r2SCAN gives FeMo2Se4 (space group P-1, triclinic) a m*_h (21° off [10−1]) of 0.33 m0, a m*_h (25° off [1−11]) of 0.61 m0 and a hole effective mass at 18° from the normal to the ac plane of 2.2 m0.